tetragonal Al3AgLa12 (P4/mmm), germanium substitutional on aluminum (site 2 of 2), substituted fraction x = 1/6 by r2SCAN meta-GGA => energy of substitution -0.9 eV
orthorhombic ZnCa2SrN (Pmmm), potassium substitutional on strontium, substituted fraction x = 1/6 by MACE-MPA-0 (machine-learned potential) => energy of substitution 1.2 eV
tetragonal Mg2Sr3 (P4/mbm), lanthanum substitutional on strontium (14-fold site), substituted fraction x = 1/24 by DFT (PBEsol) => energy of substitution 0.6 eV
monoclinic Pb2As3O6Br (P21/m), tellurium substitutional on bromine, substituted fraction x = 1/4 by DFT-LDA (remark: doubtful: it includes the strain energy of another functional's geometry) => energy of substitution 2.9 eV
kesterite-type SnZnCu2S4, bismuth substitutional on sulfur, substituted fraction x = 1/16 by r2SCAN+D3(BJ) => energy of substitution 2.6 eV
tetragonal NbCs2SeCl5 (I4mm), sulfur substitutional on selenium, substituted fraction x = 1/4 by MS0 (remark: doubtful: it includes the strain energy of another functional's geometry) => energy of substitution -0.4 eV
monoclinic Mo3TiS7Se (Pm), chlorine substitutional on sulfur (site 6 of 7), substituted fraction x = 1/28 by r2SCAN+D3(BJ)-ATM => energy of substitution -1.0 eV
tetragonal InMoNb14 (P4/mmm), tantalum substitutional on niobium (site 2 of 5), substituted fraction x = 1/28 by DFT (PBEsol) => energy of substitution 0.0 eV
Cd3SeTe2 (Cm), As substituting for Te (site 3 of 4), 1 in 12 by DFT-LDA (remark: doubtful: it includes the strain energy of another functional's geometry) => energy of substitution 1.4 eV
Ti2ZnN (P63/mmc), Pb substituting for Ti, 1 in 16 by HSE06 hybrid DFT => energy of substitution 3.7 eV
triclinic Zn7S5Te2 (P1), antimony substitutional on sulfur (site 3 of 5), substituted fraction x = 1/10 by DFT (PBEsol) => energy of substitution 2.7 eV
rhombohedral NbRbCl6 (R-3m), iodine substitutional on chlorine, substituted fraction x = 1/24 by DFT (PBEsol) => energy of substitution 1.0 eV
orthorhombic Ti5Zr2HfN4 (Pmm2), phosphorus substitutional on nitrogen (next to 1 Hf and 5 Ti), substituted fraction x = 1/12 by OFR2 (remark: doubtful: it includes the strain energy of another functional's geometry) => energy of substitution 2.5 eV
cubic Zr3MgN (Pm-3m), bismuth substitutional on zirconium, substituted fraction x = 1/24 by PET-OMat-S (machine-learned potential) => energy of substitution 2.8 eV
Hf4Se7Te (P3m1), P substituting for Se (site 4 of 7), 1 in 21 by PET-MAD-S 1.6 (machine-learned potential) (remark: doubtful: it includes the strain energy of another functional's geometry) => energy of substitution 2.0 eV
wurtzite ZnTe (P63mc), magnesium substitutional on zinc, substituted fraction x = 1/18 by r2SCAN meta-GGA => energy of substitution -0.9 eV